Calculated properties

Q: What does PBEsol+U+V (U and V by linear response) give for LiAlVF6 (space group P-31c) (element: V)?
A: The largest atomic magnetic moment from PBEsol+U+V is 2.31 μB.

Q: What does PBEsol+U+V (U and V by linear response) give for CrVO(PO4) (space group C2/c) (element: Cr)?
A: The largest atomic magnetic moment from PBEsol+U+V is 2.46 μB.

Task: estimate the PBEsol+U+V (U and V by linear response) result for CoCrO(PO4) (space group C2/c) (element: Co).
Answer: largest atomic magnetic moment from PBEsol+U+V 2.62 μB

Q: What does PBEsol+U+V (U and V by linear response) give for KCuCoO3 (space group C2/c) (element: Co)?
A: The largest atomic magnetic moment from PBEsol+U+V is 1.75 μB.

Task: estimate the PBEsol+U+V (U and V by linear response) result for Cs2WCl6 (space group I4/mmm) (element: W).
Answer: largest atomic magnetic moment from PBEsol+U+V 1.17 μB

Task: estimate the PBEsol+U+V (U and V by linear response) result for Li3CoO4 (space group Cmmm) (element: Co).
Answer: largest atomic magnetic moment from PBEsol+U+V 1.58 μB

Q: What does PBEsol+U+V (U and V by linear response) give for chromium(II) fluoride (space group P21/c) (element: Cr)?
A: The largest atomic magnetic moment from PBEsol+U+V is 3.12 μB.

Q: What does PBEsol+U+V (U and V by linear response) give for ilmenite-type MnVO3 (space group P-1) (element: V)?
A: The largest atomic magnetic moment from PBEsol+U+V is 4.12 μB.

Task: estimate the PBEsol+U+V (U and V by linear response) result for calcite-type chromium borate.
Answer: largest atomic magnetic moment from PBEsol+U+V 2.53 μB

Task: estimate the PBEsol+U+V (U and V by linear response) result for NaLiMnO2 (space group P-4m2) (element: Mn).
Answer: largest atomic magnetic moment from PBEsol+U+V 3.92 μB

Q: What does PBEsol+U+V (U and V by linear response) give for Ni4MnO5 (space group R-3m) (element: Ni)?
A: The largest atomic magnetic moment from PBEsol+U+V is 4.20 μB.

Q: What does PBEsol+U+V (U and V by linear response) give for K2NiMnCl6 (space group P21/c) (element: Ni)?
A: The largest atomic magnetic moment from PBEsol+U+V is 4.45 μB.

Q: What does PBEsol+U+V (U and V by linear response) give for VOF2 (space group P4/nmm) (element: V)?
A: The largest atomic magnetic moment from PBEsol+U+V is 0.73 μB.

Q: What does PBEsol+U+V (U and V by linear response) give for Li3Fe2O5 (space group C2/m) (element: Fe)?
A: The largest atomic magnetic moment from PBEsol+U+V is 3.87 μB.

Q: What does PBEsol+U+V (U and V by linear response) give for MoIBr2 (space group Cmcm) (element: Mo)?
A: The largest atomic magnetic moment from PBEsol+U+V is 2.24 μB.

Task: estimate the PBEsol+U+V (U and V by linear response) result for monoclinic perovskite bismuth manganite (space group C2/c) (element: Mn).
Answer: largest atomic magnetic moment from PBEsol+U+V 3.50 μB

Q: What does PBEsol+U+V (U and V by linear response) give for alpha-ferric oxide (space group R-3c) (element: Fe)?
A: The largest atomic magnetic moment from PBEsol+U+V is 3.83 μB.

Q: What does PBEsol+U+V (U and V by linear response) give for K2CoFeO4 (space group I-4) (element: Co)?
A: The largest atomic magnetic moment from PBEsol+U+V is 3.55 μB.

Task: estimate the PBEsol+U+V (U and V by linear response) result for lithium iron(III) oxide (space group P41212) (element: Fe).
Answer: largest atomic magnetic moment from PBEsol+U+V 3.62 μB

Q: What does PBEsol+U+V (U and V by linear response) give for BeMnCl4 (space group I-4) (element: Mn)?
A: The largest atomic magnetic moment from PBEsol+U+V is 4.38 μB.

Task: estimate the PBEsol+U+V (U and V by linear response) result for thortveitite-type manganese pyrophosphate.
Answer: largest atomic magnetic moment from PBEsol+U+V 4.25 μB

Q: What does PBEsol+U+V (U and V by linear response) give for TlCuF3 (space group I4/mcm) (element: Cu)?
A: The largest atomic magnetic moment from PBEsol+U+V is 0.79 μB.

Q: What does PBEsol+U+V (U and V by linear response) give for iron(II) oxide (space group C2/c) (element: Fe)?
A: The largest atomic magnetic moment from PBEsol+U+V is 3.38 μB.

Q: What does PBEsol+U+V (U and V by linear response) give for BaFe(SO4)2 (space group P-1)?
A: The largest atomic magnetic moment from PBEsol+U+V is 3.47 μB.